Computed values

Formula; System; Functional; Remark; Binding energy (positive if bound) relative to a free Cl atom (charge 0 before and after) [eV]; Binding energy (positive if bound) relative to a free Cl atom (Fermi level at the VBM of Si) [eV]; Binding energy (positive if bound) relative to a free Cl atom (Fermi level at mid-gap of Si) [eV]; Binding energy (positive if bound) relative to a free Cl atom (Fermi level at the CBM of Si) [eV]
triply Si-backbonded Si dangling-bond defect with additional Cl close to where HfSiO4 meets the (001) face of silicon; 0.6 Å deep in Si, interface 2, bottom Si(001)/HfSiO4 interface; DFT-HSE06; "one site in one model; the site was built around H, so may be tight; a lower structure may be missing; not checked against measurements"; 3.82; 3.73; 3.82; 3.54